Formula; Space group; System; Theory; Remark; Result
LaCu3P2; C2/m; -; MACE-MPA-0 (machine-learned potential); -; formation energy -0.63 eV/atom
BaCaPd10; Pmmm; neutral point defect V_Pd (site 3 of 5), 24-site supercell, all Δμ = 0 relative to the elemental phases; MACE-MPA-0 (machine-learned potential); -; formation energy 0.83 eV
Sr2RuTlO6; C2/m; -; HSE06 hybrid DFT; not the ground state; "computed widest gap near the Fermi level 1.381 eV; computed gap between filled and empty levels 1.381 eV; largest spin moment on one atom 2.173 μB"
MoGeO2; R-3m; (11-20) slab, slab thickness = 5.6 Å; BLYP; -; density of states within about 0.2 eV of the Fermi level 0.287 states/eV per atom
RuCoGa2; Fm-3m; (110) slab, slab thickness = 10.3 Å; DFT-LDA; -; density of states within about 0.2 eV of the Fermi level 0.923 states/eV per atom
Ni2Pt2TiSi3; P2; -; SOGGA; doubtful: it includes the strain energy of another functional's geometry; formation energy -0.61 eV/atom
Ti2V3C4; C2/m; -; HSE06 hybrid DFT; -; density of states within about 0.2 eV of the Fermi level 0.314 states/eV per atom
Sc2Rh6B; Fm-3m; neutral point defect Sc_Rh, 36-atom simulation cell; DFT (PBEsol); -; density of states within about 0.4 eV of the Fermi level 0.684 states/eV per atom
Sc2Cu2Zn; P4/mbm; (100) slab, slab thickness = 7.0 Å; mBEEF; -; density of states within about 0.2 eV of the Fermi level 0.837 states/eV per atom
Zr3TaSi2; Fmm2; W substituting for Ta, 1 in 6; r2SCAN meta-GGA; -; substitution energy 0.82 eV
Zr3S2Se3Te; Cm; sheet, 1 layer; r2SCAN+D3(BJ); -; cleavage energy 0.33 J/m2
Ag3Cu7; P4mm; -; MACE-MPA-0 (machine-learned potential); -; formation energy 0.06 eV/atom